Calculated properties

Crystal	Space group	Case	Functional	Result
LaCF	No. 12	-	rev-vdW-DF2	computed band gap E_g 0.0 eV
ZnIn2SnO6	No. 146	temperature: 300	Boltzmann equation in PET-OMAD, on a structure that the potential relaxed and DFT didn't	directionally averaged lattice contribution to the thermal conductivity at 300 K (MLFF + BTE) 5.82 W/m·K; maximum directional lattice thermal conductivity κ_lat at T = 300 K (BTE with MLIP force constants) 6.14 W/m·K; LTC in the most thermally resistive direction at 300 K from the phonon Boltzmann equation with MLIP force constants 5.18 W/m·K; lattice thermal conductivity anisotropy ratio κ_max/κ_min at 300 K (BTE, machine-learned potential) 1.18; Tr(κ_L)/3 of the isotope-pure crystal at 300 K from the phonon Boltzmann equation with an ML interatomic potential 5.86 W/m·K; phonon ⟨Γ/ω⟩ at 300 K (MLIP, BTE) 2.36 %